[r2SCAN] amorphous InGaZnO4 (cooled at 270 K/ps), Ga atom (with a share of the trapped electrons; neighbours O at 1.87, 1.93 and 2.06 Å; nearest metal In at 2.85 Å; 1.55 Å from the defect) at an O vacancy (charge 0; the missing O was bonded to 2 In, 1 Ga and 1 Zn; nearest metals Ga at 1.5 Å, Zn at 2.2 Å, In at 2.3 Å, In at 2.8 Å and Ga at 3.3 Å) (remark: such values missed their lab check; a learned potential made the glass): quadrupole coupling C_Q of ⁷¹Ga = 23.3 MHz, field-gradient asymmetry η = 0.09